Computed values

Crystal; Symmetry; Functional; Transverse sound velocity v_t of the polycrystalline aggregate [km s⁻¹]; θ_D^el [K]
NaLi3H4Se4; P2, No. 3; HSE06; 1.508; 185.7